Calculated properties

Task: estimate the transition-state theory on optB88-vdW//r2SCAN+rVV10 result for the reaction O-H* + SiH3(NSi2H6) → O-SiH2(NSi2H6)* + H2 on a-SiO2 with an OH site density of 4.1 sites/nm² (1.45 nm² slab cell, gas phase at 10 Pa) (remark: r2SCAN+rVV10 missed its lab check on sticking probabilities; one patch of a glass that a learned potential made; the slab has a lower form; with estimated vibrations).
Answer: log10 of the net turnover frequency in s⁻¹ at 150 °C, neglecting competing reactions -10.1, log10 of the net turnover frequency in s⁻¹ at 250 °C, neglecting competing reactions -8.6, log10 of the net turnover frequency in s⁻¹ at 350 °C, neglecting competing reactions -7.5 and log10 of the net turnover frequency in s⁻¹ at 450 °C, neglecting competing reactions -6.8

Task: estimate the transition-state theory on r2SCAN+rVV10 result for the reaction N-H* + Hf(NMe2)4 → N-Hf(NMe2)3* + HNMe2 (Hf(NMe2)4 = tetrakis(dimethylamido)hafnium) at a full inhibitor layer of 1,2,4-triazole (bound by triazole + NH2* → C2H2N3* + NH3; 3.4 per nm²) on a-Si3N4 with an areal density of 4.3 per nm² for NH2 and 4.3 per nm² for NH (1.16 nm² slab cell, gas phase at 10 Pa) (remark: not checked against measurements; its edge-sharing tetrahedra may be unusually reactive; no saddle was found; one patch of a glass that a learned potential made; the products lie above the transition state; the slab has a lower form; with estimated vibrations).
Answer: log10 of the net turnover frequency in s⁻¹ at 150 °C, neglecting competing reactions -8.2, log10 of the net turnover frequency in s⁻¹ at 250 °C, neglecting competing reactions -7.9 and log10 of the net turnover frequency in s⁻¹ at 350 °C, neglecting competing reactions -7.6